Computed values

Compound; System; Method; Remark; Total magnetisation (charge state +1) [μ_B]
baddeleyite-type HfO2; Ba incorporated on the Hf sublattice; HSE06; "the host may rearrange around Ba_Hf(+1); a lower state of Ba_Hf(+1) may be missing"; 1